Simulation summary

ordered ScAs₀.₅Sb₀.₅ (space group R3̄m, no. 166), Te dopant on a Sb site, sublattice concentration 1/7 by PET-MAD-S 1.6 (machine-learned potential) → substitution energy E_sub -0.95 eV
ordered Mg₀.₂₅Cd₀.₇₅Te (space group P4̄3m, no. 215), S dopant on a Te site, sublattice concentration 1/16 by hybrid DFT (HSE06) → substitution energy E_sub -0.29 eV
intermetallic Mg₄Au₂Ag₃ (space group P3̄m1, no. 164), Cd dopant on an Ag site (14-fold site), sublattice concentration 1/12 by DFT (r2SCAN) → substitution energy E_sub -0.05 eV
In₆AlSb₇ (indium aluminum antimonide) (space group Cm, no. 8), Sn dopant on an In site (site 4 of 6), sublattice concentration 1/18 by BEEF-vdW (remark: doubtful: it includes the strain energy of another functional's geometry) → substitution energy E_sub 0.52 eV
ordered LaNiGe₀.₅Si₀.₅ (space group P4mm, no. 99), In dopant on a Si site, sublattice concentration 1/4 by PET-MAD-S 1.6 (machine-learned potential) → substitution energy E_sub 0.76 eV
InAl3P2As2 (space group P3m1), Se substituting for P (next to 1 Al and 3 In), 1 in 18 by r2SCAN+rVV10 → substitution energy E_sub 0.63 eV
ScNi₄As₂ (scandium nickel arsenide) (space group P4₂/mnm, no. 136), Zr dopant on a Sc site, sublattice concentration 1/4 by OFR2 (remark: doubtful: it includes the strain energy of another functional's geometry) → substitution energy E_sub 0.25 eV
ZrCoSi₂ (zirconium cobalt silicide) (space group Immm, no. 71), Nb dopant on a Zr site (14-fold site), sublattice concentration 1/8 by DFT (PBEsol) (remark: doubtful: it relaxed to a cell whose proportions differ from the given one's by over 8%) → substitution energy E_sub 1.66 eV